* cubic MgGa<sub>3</sub> [Pm-3m, No. 221]: PBEsol lattice constant a 4.144 angstrom, density 5.449 g/cm³, mean NN distance 2.930 angstrom
* orthorhombic ScPtAuCu [Pmmm, No. 47], (001) in-plane biaxial strain of +0.75%: r²SCAN (remark: doubtful) lattice constant a 3.926 angstrom, length of lattice vector c 4.100 angstrom